According to r2SCAN, the (101) facet of Mg2Au2Ag in P4/mbm, #127 (11.9 Å thick film) has an average nearest-neighbor distance of 2.705 angstrom, a slab thickness between the outermost nuclei of 10.90 angstrom and a minimum atomic pair distance r_min of 2.598 angstrom. According to SG4, the (001) facet of La2NiAgZn in P21/m, #11 (20.7 Å thick film) has a DOS within ~0.2 eV of E_F of 0.781 states/eV per atom. According to LDA, the (110) surface of VO2 in I4/m (14.1 Å film) has a work function of 5.68 eV. In the lab, VO2 (P21/c) shows a work function of 4.81 eV. At the HISS level, the Sb_P defect (next to 3 Cu and 6 Mn) in La2Cu9Mn3P7 in P-6, #174 (site fraction 1/14) (remark: not the ground state) shows a total magnetization of the cell of 29.75 μB and a largest on-site spin moment of 4.437 μB.